[HSE12] Hg2Zn2STe3 (Cm, No. 8), (0 1 0) face, thickness t = 6.5 Å: calculated band gap = 2.44 eV